Calculated properties

r2SCAN+rVV10 predicts that a surface Hf atom (bonded to 6 O, and to F of the adsorbate; 1.5 Å below the adsorbate-free surface's top heavy atom; one of 3 alike) beside the adsorbed product of the step O-H* + WF6 → O-WF5* + HF on hydroxylated (-111) face of monoclinic-phase HfO2 bearing 2.3 terminal and 2.3 bridging OH groups per square nanometer (θ = 0.76 nm⁻²) (remark: the product may have lower forms) has a smallest bond length d(Hf–O) of 1.99 Å, a d_max(Hf–O) of 2.41 Å and a substrate–adsorbate bond distance d(Hf–F) of 2.08 Å.